At the r2SCAN level, Mn₆NiZnSn (P3m1) shows a ΔHf of -0.09 eV/atom.